DFT results

clean (001) face of TiSi2 in the C54 structure, surface Si atom (bonded to 2 Si and 2 Ti, and to N of the adsorbate; 1.1 Å above the adsorbate-free surface's top heavy atom) beside reacted Sn(NMe2)4 (split into C2H6NSn (on Si and Ti), 2 × C2H6N (on Ti) and C2H6N (on Si)), surface coverage 0.64 nm⁻² by RPBE ΔSCF on r2SCAN+rVV10 geometries (remark: its lab check passed, but had no case like this; the thin slab distorts; the surface is metastable, as it has a lower form; other products may be lower) => Si 2p3/2 binding energy (referenced to the Fermi level, calibrated to one measured line) 99.40 eV, Si 2p3/2 CLS relative to the substrate component 0.32 eV
bare (111) face of copper, reaction CoCp2 → C10H9Co* + H* (by C-H scission; CoCp2 = bis(cyclopentadienyl)cobalt) at a full inhibitor layer of butanethiol (bound by BuSH → C4H9S* + ½ H2; 6.1 per nm²), less one molecule per cell,, 1.48 nm² periodic slab, gas held at 10 Pa by transition-state theory on optB88-vdW//r2SCAN+rVV10 (remark: not checked against measurements; assumes that the H is carried off; with estimated vibrations) => log10 of net reaction events per site per second at 150 °C, disregarding competing reactions -20.5, log10 of net reaction events per site per second at 250 °C, disregarding competing reactions -16.9, log10 of net reaction events per site per second at 350 °C, disregarding competing reactions -14.3
CaLiGe2 (space group No. 62), after r2SCAN structural relaxation, unit cell with b < a < c by HSE06 => ballistic conductance per unit area across the (111) plane 0.318 ×10¹⁵ S/m²
InGaZnO4 (space group P2/m), Mn on Ga's site, Ga and Zn ordered in rows, charge 0, spin 2, about Cs symmetry, nucleus: Ga with 5 O at 1.87 to 2.18 Å, 3.33 Å from the atom with the most spin, mean of 2 alike by HSE06 (remark: the isotropic part lacks core polarization) => ⁶⁹Ga principal hyperfine coupling constant (smallest in magnitude) 10.5 MHz, ⁶⁹Ga principal hyperfine coupling constant (second largest in magnitude) 11.0 MHz, principal value of A(⁶⁹Ga) with the greatest magnitude 12.8 MHz
gas-phase reaction HfCp2Me2 → HfCp2Me + Me by ωB97M(2)//PBE0-D3(BJ) (remark: not checked against measurements) => reaction enthalpy for bond cleavage at 298 K 290.6 kJ/mol
reaction Ni(acac)2* + H* → Ni(acac)* + Hacac* on Al/Ni-terminated NiAl(110), Hacac: acetylacetone (enol), acac: acetylacetonate by RPBE//rev-vdW-DF2 (remark: only an estimate, as no saddle converged) => activation energy relative to the separately adsorbed reactants 1.06 eV
bixbyite In2O3 (space group No. 206), point defect Co(In), charge 0, spin 2, on the In site with 6 O at a mean 2.18 Å, about S6 symmetry, nucleus: Co with 6 O at 2.06 to 2.08 Å, part of the defect and with the most spin by HSE06 (remark: transition-metal guests' couplings missed their lab check; the orbital term is left out, and may be large) => ⁵⁹Co principal hyperfine coupling constant (smallest in magnitude) -129 MHz, ⁵⁹Co principal hyperfine coupling constant (second largest in magnitude) -129 MHz, largest-magnitude ⁵⁹Co principal HFCC A_ii -265 MHz, core-polarization contribution to the isotropic hyperfine coupling of ⁵⁹Co -212 MHz
gas-phase dissociation TaF5(NHMe2)⁻ → TaF4(NHMe2) + F⁻ by ωB97M-V//ωB97X-D3(BJ) (remark: not checked against measurements) => dissociation energy D_0 3.43 eV